DFT results

We ran LAK on r2SCAN geometries on a Zn atom (bonded to 5 O at 1.93 to 2.31 Å) in amorphous In-Zn oxide (In:Zn = 1:2) (defect-free, quenched sample 4) (remark: such values missed their lab check; a learned potential made the glass) and found that its zinc-67 quadrupolar coupling C_Q is -17.2 MHz.

We ran r2SCAN meta-GGA on a Zn atom (bonded to 4 O; 2.44 Å from the defect) at interstitial H (charge +1; as a hydroxyl; nearest metals Zn at 2.4 Å, In at 2.5 Å, Zn at 2.5 Å, In at 2.9 Å and Zn at 3.1 Å) in amorphous In-Zn-O with In:Zn = 2:1 (remark: such values missed their lab check; a learned potential made the glass) and found that its zinc-67 quadrupolar coupling C_Q is 16.6 MHz and its ηQ is 0.42.

We ran LAK on r2SCAN geometries on a Zn atom (bonded to 4 O; 2.36 Å from the defect) at interstitial H (charge +1; as a hydroxyl; nearest metals Zn at 2.2 Å, Zn at 2.4 Å, Zn at 2.5 Å, Zn at 2.6 Å and Zn at 3.0 Å) in amorphous In-Zn oxide (In:Zn = 1:5) (remark: such values missed their lab check; a learned potential made the glass; includes a lasting rearrangement of the glass) and found that its zinc-67 quadrupolar coupling C_Q is 21.5 MHz.

We ran HSE06 on r2SCAN geometries on a Zn atom (bonded to 4 O; 3.38 Å from the defect) (the higher in coupling of 2 such) at interstitial H (charge -1; as H on metal; nearest metals Zn at 1.7 Å, Zn at 1.8 Å, Zn at 2.4 Å, Zn at 3.0 Å and Zn at 3.3 Å) in amorphous In-Zn oxide (In:Zn = 1:3) (remark: such values missed their lab check; a learned potential made the glass; it may ionize in a larger cell; usually not the lowest form at this charge) and found that its zinc-67 quadrupolar coupling C_Q is 38.0 MHz.